First-principles data

When LiI (Fm-3m) is calculated with revPBE+D3, the TO(Γ) frequency is 188 1/cm. As measured, LiI (Fm-3m) has a zone-centre TO phonon of 144 cm⁻¹ (NaCl structure).